| compound | symmetry | method | crystallographic density D_x [g/cc] |
|---|---|---|---|
| YIr2B | P6_222, No. 180 | r²SCAN | 12.8 |
| InGaSnF6 | P3m1 | r2SCAN+rVV10 | 4.95 |